First-principles data

Compound; Space group; System; Method; Computed band gap E_g [eV]; experiment
ZnPd3Cu4; Im-3m; -; HSE06; 0.0; -
RbClF6; R-3m; on the lattice of RbBrF6; optB88-vdW; 3.0; -
rhombohedral ditantalum boride; R3m; same cell size and shape as Zr2B; HSE12s; 0.0; unstrained Ta2B (C16 (Al2Cu type), I4/mcm): band gap = 0 eV (a metal, no gap)
AgLiCdO2; P3m1; on the lattice of NaLiCdO2; r2SCAN+D4; 0.0; -
tetragonal Sr4SbTe2Cl; I4/mmm; -1.2% (100) biaxial strain; TM; 1.0; -
triclinic SnZnCu2S3Se; P1; uniaxial strain ∥ [010]: +2%, transverse dimensions constant; evGW@r2SCAN; 0.5; -
Pb3CGe2; I-4m2; -; HSE06; 0.0; -
Sn3Pb3S2Se4; C2; -; HSE06; 0.3; -
Al3P2As; C222; at 1.5 GPa; HSE06; 2.0; -
gamma-caesium lead triiodide; Pnma; uniaxial strain ∥ [100]: -2.4%, transverse dimensions constant; r2SCAN+rVV10; 2.8; -
tetragonal AgV; P4/nmm; at 16 GPa; revTPSS; 0.0; -
orthorhombic CoZrMg; Cmcm; at 6 GPa; HSE06; 0.0; -
hexagonal TaVCN; P-6m2; -; LDA; 0.0; -
monoclinic Ag2Te2Se; C2/m; shear strain of +3.6% between the [100] and [010] directions; PBEsol; 0.0; -
orthorhombic Ni5Ti; Cmmm; ε_[001] = -1%, uniaxial; HSE06; 0.0; -
cubic TaRhBa2O6; Fm-3m; -; r2SCAN; 1.5; -